Computed values

## uncovered (111) face of copper, O atom (bonded to C, and to Cu of the surface; accepting an H bond from O) of intact adsorbed 2,2,6,6-tetramethyl-3,5-heptanedione (enol), surface coverage 0.67 nm⁻²
r2SCAN+rVV10 results
r(O-C): 1.27 angstrom
O(adsorbate)-Cu(surface) bond distance: 2.34 angstrom
H···A hydrogen-bond length (accepted from O): 1.55 angstrom
height above the topmost non-hydrogen atom of the adsorbate-free surface: 2.5 angstrom

## C (Fd-3m), O on C's site next to Sn on C's site, charge -1, C1 symmetry
DFT (r2SCAN) results
length of the defect's O-C bond: 1.293 angstrom
total spin magnetic moment: 1 μ_B

## (111) facet of In2O3 in the bixbyite structure, hydroxylated to 3.4 bridging OH per nm², O atom (in CH3O; bonded to C, and to 2 In of the surface) of the adsorbed product of the step OH* + MeOH → OMe* + H2O, surface coverage 0.56 nm⁻²
r2SCAN+rVV10 results
remark: the product may have lower forms
r(O-C): 1.41 angstrom
d_min(O_ads–In_surf): 2.23 angstrom
distance from O to the farthest surface In atom bonded to it: 2.27 angstrom
height above the topmost non-hydrogen atom of the adsorbate-free surface: 0.0 angstrom

## α-cristobalite SiO2(101) surface with 4.9 F atoms per nm², O atom (bonded to C and Al, and to Si of the surface) of intact adsorbed AlMe2(OiPr), surface coverage 0.61 nm⁻²
r2SCAN+rVV10 results
r(O-C): 1.49 angstrom
r(O-Al): 1.87 angstrom
O(adsorbate)-Si(surface) bond distance: 1.72 angstrom
height above the topmost non-hydrogen atom of the adsorbate-free surface: 0.4 angstrom

## chlorinated α-Al2O3(0001) slab with a terminal Cl density of 5.1 nm⁻² and a bridging OH density of 5.1 nm⁻², O atom (in C9H21O3Ti; bonded to C and Ti) of the adsorbed product of the step O-H* + Ti(OiPr)4 → O-Ti(OiPr)3* + iPrOH, surface coverage 0.73 nm⁻²
r2SCAN+rVV10 results
remark: the product may have lower forms
r(O-C): 1.47 angstrom
r(O-Ti): 1.75 angstrom
height above the topmost non-hydrogen atom of the adsorbate-free surface: 0.2 angstrom

## (2×2) phase of fcc-site O on Ir(111) at 1/4 ML coverage, O atom (bonded to C, and to Ir of the surface) of intact adsorbed EtCOOH, surface coverage 0.98 nm⁻²
r2SCAN+rVV10 results
remark: at best metastable, as a reacted form is lower
r(O-C): 1.24 angstrom
O(adsorbate)-Ir(surface) bond distance: 2.11 angstrom
height above the topmost non-hydrogen atom of the adsorbate-free surface: 0.9 angstrom

## a-HfO2 with OH coverage of 6.7 nm⁻², O atom (bonded to C, and to Hf of the surface; accepting an H bond from O) of intact adsorbed HCHO, surface coverage 0.84 nm⁻²
r2SCAN+rVV10 results
remark: one small patch, and a learned potential made the glass; at best metastable, as a reacted form is lower; a bond of the surface opens
r(O-C): 1.36 angstrom
O(adsorbate)-Hf(surface) bond distance: 2.09 angstrom
H···A hydrogen-bond length (accepted from O): 1.84 angstrom
height above the topmost non-hydrogen atom of the adsorbate-free surface: 0.0 angstrom

## clean c-TaN(100) with a distorted structure, O atom (bonded to C and Ti, and to Ta of the surface; one of 4 alike) of intact adsorbed Ti(OiPr)4, surface coverage 0.65 nm⁻²
r2SCAN+rVV10 results
remark: the thin slab distorts; the surface is metastable, as it has a lower form
r(O-C): 1.43 angstrom
r(O-Ti): 2.09 angstrom
O(adsorbate)-Ta(surface) bond distance: 2.12 angstrom
height above the topmost non-hydrogen atom of the adsorbate-free surface: 1.5 angstrom

## bare C54-TiSi2(001), O atom (bonded to C; one of 2 alike) of intact adsorbed dicobalt hexacarbonyl tert-butylacetylene, coverage 0.64 per nm²
r2SCAN+rVV10 results
remark: the thin slab distorts; the surface is metastable, as it has a lower form; partly dissociated, with a bond stretched by over 18%
r(O-C): 1.14 angstrom
height above the topmost non-hydrogen atom of the adsorbate-free surface: 4.3 angstrom

## uncovered (0001) face of ruthenium, O atom (bonded to C; one of 3 alike) of intact adsorbed Cr(CO)6, surface coverage 0.99 nm⁻²
r2SCAN+rVV10 results
remark: at best metastable, as a reacted form is lower
r(O-C): 1.14 angstrom
height above the topmost non-hydrogen atom of the adsorbate-free surface: 4.3 angstrom

## (OH + H)/Si(100)-(2×1) (one pair per dimer, all OH on one side of the row), O atom (in a molecule with no bond to the surface; bonded to C; accepting an H bond from O) of intact adsorbed EtCOOH, surface coverage 0.85 nm⁻²
r2SCAN+rVV10 results
remark: the surface is metastable, as it has a lower form; at best metastable, as a reacted form is lower
r(O-C): 1.22 angstrom
H···A hydrogen-bond length (accepted from O): 1.71 angstrom
height above the topmost non-hydrogen atom of the adsorbate-free surface: 0.3 angstrom

## clean NiSi(010) (Pnma setting, b the shortest axis), O atom (bonded to C, and to Si of the surface) of intact adsorbed dicobalt hexacarbonyl tert-butylacetylene, surface coverage 0.44 nm⁻²
r2SCAN+rVV10 results
remark: the thin slab distorts; the surface is metastable, as it has a lower form; partly dissociated, with a bond stretched by over 18%; a bond of the surface opens
r(O-C): 1.27 angstrom
O(adsorbate)-Si(surface) bond distance: 1.78 angstrom
height above the topmost non-hydrogen atom of the adsorbate-free surface: 1.5 angstrom

## hydroxylated anatase TiO2(001), with 4.7 terminal OH per nm², O atom (in C3H6O; bonded to C, and to Ti of the surface; accepting an H bond from O) of reacted acetone (turned into C3H7O2 (with OH from the slab, on Ti)), coverage 0.78 per nm²
r2SCAN+rVV10 results
remark: the real surface's full reconstruction is left out; other products may be lower
r(O-C): 1.43 angstrom
O(adsorbate)-Ti(surface) bond distance: 1.82 angstrom
H···A hydrogen-bond length (accepted from O): 1.65 angstrom
height above the topmost non-hydrogen atom of the adsorbate-free surface: 0.0 angstrom

## (-111)-oriented monoclinic ZrO2 after surface hydroxylation (4.5 × 10¹⁴ OH/cm² in bridging sites), O atom (bonded to C and Hf; accepting an H bond from O; one of 2 alike) of intact adsorbed Hf(OMe)4, surface coverage 0.75 nm⁻²
r2SCAN+rVV10 results
remark: a bond of the surface opens
r(O-C): 1.41 angstrom
r(O-Hf): 2.02 angstrom
H···A hydrogen-bond length (accepted from O): 1.80 angstrom
height above the topmost non-hydrogen atom of the adsorbate-free surface: 1.4 angstrom